Calculations on a Ga atom (bonded to 4 O; 3.20 Å from the defect) at interstitial H (charge -1; as H on metal; nearest metals In at 1.9 Å, In at 2.1 Å, In at 2.8 Å, In at 2.8 Å and Zn at 2.9 Å) in low-density a-InGaZnO4 (ρ = 4.75 g/cm³) with LAK on r2SCAN geometries (remark: such values missed their lab check; a learned potential made the glass; the structure isn't a minimum in HSE06; usually not the lowest form at this charge) yield a C_Q(⁷¹Ga) of 20.0 MHz.
Calculations on a Ga atom (with a share of the trapped electrons; neighbours O at 1.90, 1.92 and 1.95 Å; nearest metal Ga at 2.51 Å; 1.22 Å from the defect) at an O vacancy (charge 0; the missing O was bonded to 3 Ga; nearest metals Ga at 1.2 Å, Ga at 1.9 Å, Ga at 2.5 Å, Ga at 3.3 Å and Ga at 3.4 Å) in amorphous Ga2O3 with DFT (r2SCAN) (remark: such values missed their lab check; a learned potential made the glass; includes a lasting rearrangement of the glass) yield a C_Q(⁷¹Ga) of -19.5 MHz and a η (EFG) of 0.71.